Calculated properties

Task: estimate the r2SCAN+rVV10 result for a short-circuited IrAl/BaTiO3/IrAl (001) heterostructure with Ir-terminated IrAl and with BaTiO3 in the tetragonal P4mm phase (abrupt interfaces, CsCl-type IrAl strained to match a single-domain, BaO-terminated film of 17 cation planes, numbered from the film face carrying negative bound charge) (remark: not checked against measurements; the electrode is strained by up to 6.2%).
Answer: polar cation–anion off-centring along the film normal in cation layer 1 0.52 Å, polar cation–anion off-centring along the film normal in cation layer 2 0.17 Å, polar cation–anion off-centring along the film normal in cation layer 3 0.18 Å, polar cation–anion off-centring along the film normal in cation layer 4 0.18 Å, polar cation–anion off-centring along the film normal in cation layer 5 0.17 Å and polar cation–anion off-centring along the film normal in cation layer 6 0.17 Å

Task: estimate the r2SCAN+rVV10 result for a tetragonal P4mm PbTiO3(001) ferroelectric capacitor with Pt(001) electrodes under short-circuit boundary conditions (13 cation planes thick, ending in TiO2, fcc Pt strained to fit the film, abrupt single-domain model, planes counted from the interface that the polarization points away from) (remark: not checked against measurements).
Answer: polar cation–anion off-centring along the film normal in cation layer 1 0.26 Å, polar cation–anion off-centring along the film normal in cation layer 2 0.39 Å, polar cation–anion off-centring along the film normal in cation layer 3 0.31 Å, polar cation–anion off-centring along the film normal in cation layer 4 0.41 Å, polar cation–anion off-centring along the film normal in cation layer 5 0.31 Å and polar cation–anion off-centring along the film normal in cation layer 6 0.41 Å

Q: What does r2SCAN+rVV10 give for a shorted capacitor of wurtzite Ga0.67Sc0.33N (0001) between N-ended MoN(0001) electrodes (8 cation planes thick, ordered alloy with zigzag chains of the rarer cation, NiAs-type MoN strained to fit the film, abrupt single-domain model, planes counted from the interface that the polarization points away from) (remark: not checked against measurements; an electrode reconstructed)?
A: The polar cation–anion off-centring along the film normal in cation layer 1 is 0.50 Å, the polar cation–anion off-centring along the film normal in cation layer 2 is 0.56 Å, the polar cation–anion off-centring along the film normal in cation layer 3 is 0.58 Å, the polar cation–anion off-centring along the film normal in cation layer 4 is 0.58 Å, the polar cation–anion off-centring along the film normal in cation layer 5 is 0.57 Å and the polar cation–anion off-centring along the film normal in cation layer 6 is 0.56 Å.

Task: estimate the r2SCAN+rVV10 result for the short-circuited TiN(111)/wz-Ga0.67Sc0.33N(0001)/TiN(111) heterostructure with each electrode terminated by its Ti plane (8 cation planes thick, ordered alloy with zigzag chains of the rarer cation, rock-salt TiN strained to fit the film, single domain, planes counted from the interface that the polarization points away from) (remark: not checked against measurements; an interface reacted).
Answer: polar cation–anion off-centring along the film normal in cation layer 1 1.19 Å, polar cation–anion off-centring along the film normal in cation layer 2 0.57 Å, polar cation–anion off-centring along the film normal in cation layer 3 0.55 Å, polar cation–anion off-centring along the film normal in cation layer 4 0.57 Å, polar cation–anion off-centring along the film normal in cation layer 5 0.59 Å and polar cation–anion off-centring along the film normal in cation layer 6 0.59 Å

Task: estimate the r2SCAN+rVV10 result for a shorted capacitor of tetragonal (P4mm) BaTiO3 (001) between TiC(001) electrodes (17 cation planes thick, ending in BaO, rock-salt TiC strained to fit the film, abrupt single-domain model, planes counted from the interface that the polarization points away from) (remark: not checked against measurements; the electrode is strained by up to 8.2%).
Answer: polar cation–anion off-centring along the film normal in cation layer 1 0.30 Å, polar cation–anion off-centring along the film normal in cation layer 2 0.14 Å, polar cation–anion off-centring along the film normal in cation layer 3 0.16 Å, polar cation–anion off-centring along the film normal in cation layer 4 0.16 Å, polar cation–anion off-centring along the film normal in cation layer 5 0.14 Å and polar cation–anion off-centring along the film normal in cation layer 6 0.15 Å

Q: What does r2SCAN+rVV10 give for a short-circuited RuAl/KNbO3/RuAl (001) heterostructure with Ru-terminated RuAl and with KNbO3 in the tetragonal P4mm phase (abrupt interfaces, CsCl-type RuAl strained to match a single-domain, KO-terminated film of 17 cation planes, numbered from the film face carrying negative bound charge) (remark: not checked against measurements; the electrode is strained by up to 5.8%)?
A: The polar cation–anion off-centring along the film normal in cation layer 1 is 0.35 Å, the polar cation–anion off-centring along the film normal in cation layer 2 is 0.11 Å, the polar cation–anion off-centring along the film normal in cation layer 3 is 0.11 Å, the polar cation–anion off-centring along the film normal in cation layer 4 is 0.14 Å, the polar cation–anion off-centring along the film normal in cation layer 5 is 0.09 Å and the polar cation–anion off-centring along the film normal in cation layer 6 is 0.14 Å.

Q: What does r2SCAN+rVV10 give for a shorted capacitor of tetragonal (P4mm) BaTiO3 (001) between RuO2-ended SrRuO3(001) electrodes (17 cation planes thick, ending in BaO, cubic perovskite SrRuO3 strained to fit the film, abrupt single-domain model, with Ca in place of all the outermost cations at its top interface, polarized away from the top interface, planes counted from the interface that the polarization points away from) (remark: not checked against measurements)?
A: The polar cation–anion off-centring along the film normal in cation layer 1 is 0.13 Å, the polar cation–anion off-centring along the film normal in cation layer 2 is 0.11 Å, the polar cation–anion off-centring along the film normal in cation layer 3 is 0.08 Å, the polar cation–anion off-centring along the film normal in cation layer 4 is 0.08 Å, the polar cation–anion off-centring along the film normal in cation layer 5 is 0.07 Å and the polar cation–anion off-centring along the film normal in cation layer 6 is 0.09 Å.

Q: What does r2SCAN+rVV10 give for a shorted KNbO3 FeCAP (P4mm phase, (001) orientation) with SrO-terminated SrNbO3(001) on both sides (17 cation planes thick, ending in NbO2, cubic perovskite SrNbO3 strained to fit the film, abrupt single-domain model, planes counted from the interface that the polarization points away from) (remark: not checked against measurements)?
A: The polar cation–anion off-centring along the film normal in cation layer 1 is 0.26 Å, the polar cation–anion off-centring along the film normal in cation layer 2 is 0.21 Å, the polar cation–anion off-centring along the film normal in cation layer 3 is 0.20 Å, the polar cation–anion off-centring along the film normal in cation layer 4 is 0.11 Å, the polar cation–anion off-centring along the film normal in cation layer 5 is 0.16 Å and the polar cation–anion off-centring along the film normal in cation layer 6 is 0.09 Å.

Task: estimate the r2SCAN+rVV10 result for ferroelectric orthorhombic (Pca2_1) Hf0.5Zr0.5O2(111) sandwiched between short-circuited Rh(111) electrodes (6 cation planes thick, ordered alloy, fcc Rh strained to fit the film, abrupt single-domain model, polarization counted from cubic fluorite, polarized from bottom to top, with one O vacancy just above cation plane 1 from the bottom (by its place in the cubic fluorite), on a site that is fourfold in the bulk, one per 45 Å², neutral cell, planes counted from the interface that the polarization points away from) (remark: not checked against measurements).
Answer: polar cation–anion off-centring along the film normal in cation layer 1 -0.16 Å, polar cation–anion off-centring along the film normal in cation layer 2 0.19 Å, polar cation–anion off-centring along the film normal in cation layer 3 0.18 Å, polar cation–anion off-centring along the film normal in cation layer 4 0.19 Å, polar cation–anion off-centring along the film normal in cation layer 5 0.18 Å and polar cation–anion off-centring along the film normal in cation layer 6 0.24 Å

Q: What does r2SCAN+rVV10 give for ferroelectric orthorhombic (Pca2_1) Hf0.5Zr0.5O2(111) sandwiched between short-circuited Cu(111) electrodes (6 cation layers, ordered alloy, fcc Cu strained to match the film, abrupt interfaces, single domain, polarization referenced to cubic fluorite, layers numbered along the polarization direction) (remark: not checked against measurements; the electrode is strained by up to 5.7%)?
A: The polar cation–anion off-centring along the film normal in cation layer 1 is 0.14 Å, the polar cation–anion off-centring along the film normal in cation layer 2 is 0.16 Å, the polar cation–anion off-centring along the film normal in cation layer 3 is 0.16 Å, the polar cation–anion off-centring along the film normal in cation layer 4 is 0.16 Å, the polar cation–anion off-centring along the film normal in cation layer 5 is 0.16 Å and the polar cation–anion off-centring along the film normal in cation layer 6 is 0.21 Å.

Task: estimate the r2SCAN+rVV10 result for a shorted capacitor of polar (Pca21) HfO2 (111) between Ru(0001) electrodes (6 cation planes thick, hcp Ru strained to fit the film, abrupt single-domain model, polarization counted from cubic fluorite, polarized from bottom to top, with one O vacancy in the outermost layer at the bottom interface, one per 45 Å², neutral cell, planes counted from the interface that the polarization points away from) (remark: not checked against measurements).
Answer: polar cation–anion off-centring along the film normal in cation layer 1 0.14 Å, polar cation–anion off-centring along the film normal in cation layer 2 0.18 Å, polar cation–anion off-centring along the film normal in cation layer 3 0.18 Å, polar cation–anion off-centring along the film normal in cation layer 4 0.18 Å, polar cation–anion off-centring along the film normal in cation layer 5 0.18 Å and polar cation–anion off-centring along the film normal in cation layer 6 0.23 Å

Task: estimate the r2SCAN+rVV10 result for a shorted capacitor of polar (Pca21) Hf0.5Zr0.5O2 (111) between Ru(0001) electrodes (6 cation planes thick, ordered alloy, hcp Ru strained to fit the film, abrupt single-domain model, polarization counted from cubic fluorite, with W in place of all the outermost cations and 1 O added for each outermost cation at its top interface, polarized toward the top interface, planes counted from the interface that the polarization points away from) (remark: not checked against measurements; the film became distorted at an interface).
Answer: polar cation–anion off-centring along the film normal in cation layer 1 0.13 Å, polar cation–anion off-centring along the film normal in cation layer 2 0.16 Å, polar cation–anion off-centring along the film normal in cation layer 3 0.15 Å, polar cation–anion off-centring along the film normal in cation layer 4 0.15 Å, polar cation–anion off-centring along the film normal in cation layer 5 0.13 Å and polar cation–anion off-centring along the film normal in cation layer 6 0.26 Å

Task: estimate the r2SCAN+rVV10 result for a wurtzite-phase AlN(0001) capacitor with IrO2-terminated SrIrO3(001) top and bottom electrodes shorted together (8 cation planes thick, cubic perovskite SrIrO3 strained to fit the film, single domain, planes counted from the interface that the polarization points away from) (remark: not checked against measurements; an electrode reconstructed; an interface reacted).
Answer: polar cation–anion off-centring along the film normal in cation layer 1 1.23 Å, polar cation–anion off-centring along the film normal in cation layer 2 0.58 Å, polar cation–anion off-centring along the film normal in cation layer 3 0.58 Å, polar cation–anion off-centring along the film normal in cation layer 4 0.58 Å, polar cation–anion off-centring along the film normal in cation layer 5 0.58 Å and polar cation–anion off-centring along the film normal in cation layer 6 0.58 Å

Q: What does r2SCAN+rVV10 give for a shorted MIM capacitor with a wurtzite Al0.67Sc0.33N(0001) dielectric and Al(111) electrodes (8 cation planes thick, ordered alloy with zigzag chains of the rarer cation, fcc Al strained to fit the film, abrupt single-domain model, with 2/3 N added for each outermost cation at its top interface, polarized toward the top interface, planes counted from the interface that the polarization points away from) (remark: not checked against measurements; an electrode reconstructed)?
A: The polar cation–anion off-centring along the film normal in cation layer 1 is 0.49 Å, the polar cation–anion off-centring along the film normal in cation layer 2 is 0.51 Å, the polar cation–anion off-centring along the film normal in cation layer 3 is 0.51 Å, the polar cation–anion off-centring along the film normal in cation layer 4 is 0.51 Å, the polar cation–anion off-centring along the film normal in cation layer 5 is 0.51 Å and the polar cation–anion off-centring along the film normal in cation layer 6 is 0.51 Å.

Q: What does r2SCAN+rVV10 give for ferroelectric orthorhombic (Pca2_1) Hf0.5Zr0.5O2(111) sandwiched between short-circuited Pd(111) electrodes (6 cation layers, ordered alloy, fcc Pd strained to match the film, abrupt interfaces, single domain, polarization referenced to cubic fluorite, layers numbered along the polarization direction) (remark: not checked against measurements)?
A: The polar cation–anion off-centring along the film normal in cation layer 1 is 0.13 Å, the polar cation–anion off-centring along the film normal in cation layer 2 is 0.16 Å, the polar cation–anion off-centring along the film normal in cation layer 3 is 0.16 Å, the polar cation–anion off-centring along the film normal in cation layer 4 is 0.16 Å, the polar cation–anion off-centring along the film normal in cation layer 5 is 0.16 Å and the polar cation–anion off-centring along the film normal in cation layer 6 is 0.21 Å.

Task: estimate the r2SCAN+rVV10 result for a tetragonal P4mm PbTiO3(001) ferroelectric capacitor with Pd(001) electrodes under short-circuit boundary conditions (17 cation planes thick, ending in PbO, fcc Pd strained to fit the film, abrupt single-domain model, planes counted from the interface that the polarization points away from) (remark: not checked against measurements).
Answer: polar cation–anion off-centring along the film normal in cation layer 1 0.43 Å, polar cation–anion off-centring along the film normal in cation layer 2 0.27 Å, polar cation–anion off-centring along the film normal in cation layer 3 0.40 Å, polar cation–anion off-centring along the film normal in cation layer 4 0.30 Å, polar cation–anion off-centring along the film normal in cation layer 5 0.40 Å and polar cation–anion off-centring along the film normal in cation layer 6 0.30 Å